Within DD-PBE0 on HSE06 geometries, Se on Si's site next to Zn on Si's site in diamond cubic Si (Fd-3m) (charge +1, spin 1/2, about Cs symmetry, nucleus: Se with 3 Si at 2.44 to 2.45 Å and 1 Zn at 2.62 Å, part of the defect, 3.99 Å from the atom with the most spin) (remark: probably depends on the cell's size; the isotropic part lacks core polarization) is found to have a ⁷⁷Se isotropic hyperfine constant a$_{iso}$ of -9.93 MHz and an anisotropic ⁷⁷Se hyperfine coupling constant b (A∥ = a + 2b) of 3.02 MHz. A vacancy–Se defect pair (V$_{\mathrm{Ga}}$–Se$_{\mathrm{As}}$) in GaAs (charge 0, spin 1, about Cs symmetry, nucleus: Se with 3 Ga at 2.47 to 2.48 Å, part of the defect, 3.89 Å from the atom with the most spin) was studied in HSE (remark: the ground state is unsure; rough, as it's sensitive to the k-mesh; the isotropic part lacks core polarization; in a test radical the isotropic part was over 25% off the all-electron value), where its ⁷⁷Se isotropic hyperfine constant a$_{iso}$ equals -5.14 MHz and its anisotropic ⁷⁷Se hyperfine coupling constant b (A∥ = a + 2b) equals 1.67 MHz. Within r2SCAN on HSE06 geometries, substitutional Se (Se$_{\mathrm{C}}$) in diamond (C) (charge -1, spin 1/2, about Cs symmetry, nucleus: Se with 4 C at 1.84 to 1.87 Å, part of the defect and with the most spin) (remark: this charge is never the stable one; probably depends on the cell's size; the isotropic part lacks core polarization; in a test radical the isotropic part was over 25% off the all-electron value) is found to have a ⁷⁷Se isotropic hyperfine constant a$_{iso}$ of 52.4 MHz and an anisotropic ⁷⁷Se hyperfine coupling constant b (A∥ = a + 2b) of 121 MHz.